Calculated properties

Ru(0001) with adsorbed CF4 by RPBE//rev-vdW-DF2 (remark: the same calculation in rev-vdW-DF2 missed its lab check) -> adsorption energy, with more negative values meaning stronger binding 0.08 eV, formation energy referenced to gas-phase HF, CH4 and H2 3.05 eV